First-principles data

Within r2SCAN, ScMgRuPd [P4mm] is found to have a permittivity at 633 nm (ε1) of -8.0 and a permittivity at 633 nm (ε2) of 16.

Within r2SCAN, La8In2Al [C2/m] is found to have a formation energy of -0.3 eV per atom.

Within r2SCAN, hexagonal Ag1 Al3 Sc2 [P-6m2] is found to have a width of hyperbolic range of 0.00 eV and a mean interband ε2 from 800 to 2500 nm of 29.

Within r2SCAN, LaZnGa [P63/mmc] is found to have a permittivity at 633 nm (ε1) of 0.31 and a permittivity at 633 nm (ε2) of 16.